DFT results

Crystal  System  Functional  Remark  ω_harm (lowest mode of the band) [cm-1]  Upper end of the band's harmonic frequency range [cm-1]
(101)-oriented alpha-cristobalite SiO2 with 4.9 Q3 Si-OH surface sites per nm²  band of the antisymmetric C-H stretch of CH3 bonded to Si (4 modes per cell) at the reacting site after the step O-H* + SiMe3(NEt2) → O-SiMe2(NEt2)* + CH4, 1.6 nm² supercell  r²SCAN+rVV10  such values missed their lab check in r2SCAN+rVV10; the product may have lower forms  3094  3108